With r2SCAN+rVV10, we obtain for a C atom (bonded to 3 H and N; one of 2 alike) of intact adsorbed HNMe2 on F-terminated α-cristobalite SiO2(101) (4.9 F/nm²) (coverage 0.61 per nm²) a d(C–H) of 1.09 angstrom, a d(C–N) of 1.48 angstrom and a height above the topmost non-hydrogen atom of the adsorbate-free surface of 1.2 angstrom.